Simulation summary

Within PBEsol on HSE06 geometries, a Mg atom occupying a Si lattice site adjacent to the O vacancy in alpha-quartz SiO2 (space group P3221, no. 154) (charge +1, spin 1/2, about C1 symmetry, nucleus: O with 1 Si at 1.57 Å and 1 Mg at 1.80 Å, 2.82 Å from the atom with the most spin) (remark: HSE06, which gave the structure, may spread the hole too far) is found to have an isotropic ¹⁷O hyperfine coupling a of -11.4 MHz, an axial ¹⁷O hyperfine coupling b (A∥ = a + 2b) of -21.2 MHz, a quadrupole coupling eQVzz/h of ¹⁷O of -1.91 MHz and a net spin on the atom (in its Voronoi cell) of 0.145 electrons.
Within r2SCAN, F on O's site in amorphous InGaZnO4 (charge +1, as a fluoride ion, with F bonded to Ga at 2.01 Å, In at 2.34 Å, In at 2.42 Å, Zn at 2.43 Å) (remark: a learned potential made the glass) is found to have a highest harmonic wavenumber of the defect's atoms, with the host held of 337 cm-1 and a Bader charge of that F of -0.81 e.